(101̄0)-oriented Li₅Mg surface in P6̄2m, no. 189, 4.6 Å film by PBE -> work function 2.95 eV
NbOBrI in C2 by PBE+D3(BJ) (remark: without LO-TO splitting) -> highest zone-center phonon frequency 457 cm⁻¹
NiSi, (001) film, about 9 Å thick by optB88-vdW -> density of states within about 0.2 eV of the Fermi level 0.316 states/eV per atom
MgInAlO₄ in R3m, no. 160 by WC -> calculated widest gap near the Fermi level 2.575 eV, calculated gap between filled and empty levels 2.575 eV
LaNiPt₄ in Cmmm, no. 65 by optB88-vdW -> volume 18.1 Å³ per atom
(0001)-oriented hexagonal VSi₂ surface, 6.4 Å film by PBEsol (remark: doubtful: it includes the strain energy of another functional's geometry) -> surface energy 2.48 J/m²
TiGaAl in I-4m2, Ni substituting for Al (next to 8 Al and 4 Ti), 1 in 8 by LDA (remark: doubtful: it includes the strain energy of another functional's geometry) -> substitution energy -0.19 eV
FeGaCl₆ in R3, no. 146, isolated sheet, 1 layer by rev-vdW-DF2 (remark: doubtful: the cells may be in different spin or electronic states, so their differences needn't come from the stated change) -> net magnetic moment 0.62 μB per atom
(110)-oriented YSc₂In₂N₅ surface in I4mm, no. 107, 4.7 Å film by PBE -> ionization potential 3.71 eV
Li2MnO2 in P-3m1 by PW91 (remark: doubtful: it includes the strain energy of another functional's geometry) -> formation energy -1.73 eV per atom
(0001)-oriented α-Ga₂O₃ surface, 11.2 Å film by HSE06@PBE -> electron affinity 3.66 eV [measured: Ga2O3 (β): electron affinity 4 eV (bulk)]
(010)-oriented ordered Zr₁.₅Ti₀.₅N surface in Amm2, no. 38, 11.5 Å film by PBEsol -> work function 3.39 eV